Calculated properties

crystal & system & method & remark & electric quadrupole coupling constant C_Q of the O-17 nucleus [MHz] \\
\hline
amorphous InGaZnO$_4$ quenched at 270 K/ps & O atom (bonded to 2 In and 2 Ga; 3.14 Å from the defect) at interstitial H (charge -1; as a hydroxyl; nearest metals In at 2.6 Å, In at 2.7 Å, Ga at 2.8 Å, In at 2.8 Å and In at 3.0 Å) & LAK on r2SCAN geometries & such values missed their lab check; a learned potential made the glass; metals trap two of the electrons, and in HSE06 such forms are almost never as stable as charge +1; includes a lasting rearrangement of the glass & 1.96 \\